Formula  Case  Theory  Remark  Result
bare TiN(100)  reaction [C4H7O2]* + Ru(tmm)(CO)3 → [C4H7O2]Ru(tmm)(CO)2* + CO (Ru(tmm)(CO)3 = tricarbonyl(trimethylenemethane)ruthenium) at a full inhibitor layer of butanoic acid (bound by nPrCOOH → C4H7O2* + ½ H2; 5.6 per nm²), less one molecule per cell,, 1.78 nm² cell  rev-vdW-DF2//r2SCAN+rVV10  not checked against measurements; from a constrained structure, not a true saddle; its electronic state is in doubt  reaction barrier from the adsorbed state 4.78 eV
a-HfO$_{2}$ slab with 6.7 surface OH per nm²  reaction O-H* + Mo(NtBu)2(NMe2)2 → O-Mo(NtBu)(NHtBu)(NMe2)2* (Mo(NtBu)2(NMe2)2 = bis(tert-butylimido)bis(dimethylamido)molybdenum), slab cell with a surface area of 2.39 nm²  optB88-vdW//r2SCAN+rVV10  r2SCAN+rVV10 missed its lab check on barriers; one patch of a glass that a learned potential made  reaction barrier from the adsorbed state 0.36 eV; apparent barrier (transition state vs. separated reactants) -1.32 eV
methylated amorphous SiO2 (a model of SiOCH), with 2.8 Si-CH3 and 1.4 OH per nm², carrying the product of Mo(CO)6 → Mo(CO)5* + CO  reaction Mo(CO)5* + H2 → Mo(CO)5(H2) (which leaves the surface), slab cell with a surface area of 1.45 nm²  r2SCAN+rVV10  not checked against measurements; one patch of a glass that a learned potential made; the slab may have a lower form  reaction barrier from the adsorbed state 0.48 eV; apparent barrier (transition state vs. separated reactants) 0.39 eV; adsorbed-product state energy with respect to the isolated reactants -0.03 eV; net reaction energy with reactants and products at infinite separation 0.45 eV; energy required to desorb the gaseous product 0.49 eV